crystal, symmetry, system, theory, remark, "ideally brittle (Griffith) mode I toughness, minimised over crack front orientation [MPa m^0.5]", Griffith K_Ic for the toughest crack-front direction [MPa m^0.5]
cubic CuPd, Pm-3m, cleavage fracture on (110) planes, DFT-r2SCAN, this method missed its lab check; leaves out plastic flow and lattice trapping, 0.66, 0.79
tetragonal diplatinum silicide, I4/mmm, cleavage fracture on (110) planes, DFT-r2SCAN, this method missed its lab check; leaves out plastic flow and lattice trapping, 0.94, 0.95
tetragonal titania, P42/mnm, "cleavage fracture on (111) planes, rutile-type structure", DFT-r2SCAN, "this method missed its lab check; may depend on the slab's thickness; the clean faces are a reconstruction, which may need heat to form; leaves out plastic flow and lattice trapping", 0.89, 0.99